* aqueous [Ti(SO4)(H2O)5]⁺, octahedral, doublet, ligand bound by 1 sulfuryl O; ligand, in any protonation state: sulfate: B3LYP-D4/C-PCM with no outer waters oxygen–hydrogen bond length for the most positive hydrogen 0.973 Å, zero-point energy 372.3 kJ mol⁻¹, co-ordination number of the titanium centre 6
* [Mn(C2H5NO2)(OH)(H2O)4]2+ cation in aqueous media, octahedral, quintet, ligand bound by 1 carboxyl O, protonated at amine N; ligand, in any protonation state: glycinate: B3LYP-D4/C-PCM with no outer waters oxygen–hydrogen bond length for the most positive hydrogen 0.973 Å, zero-point energy 513.4 kJ mol⁻¹, co-ordination number of the manganese centre 6
* aqueous-phase [In(C3H4N2)3(H2O)3]3+, octahedral, singlet, ligand bound by 3 ring N, protonated at ring N ×3; ligand, in any protonation state: imidazole: B3LYP-D4/C-PCM with no outer waters oxygen–hydrogen bond length for the most positive hydrogen 0.973 Å, zero-point energy 773.9 kJ mol⁻¹, co-ordination number of the indium centre 6
* aqueous [Ba(C2H4O7P2)(H2O)4]²⁻, distorted capped trigonal prismatic, singlet, ligand bound by 3 phosphoryl O, protonated at alcohol O; ligand, in any protonation state: 1-hydroxyethane-1,1-diphosphonate: B3LYP-D4/C-PCM with no outer waters oxygen–hydrogen bond length for the most positive hydrogen 0.970 Å, zero-point energy 464.3 kJ mol⁻¹, co-ordination number of the barium centre 7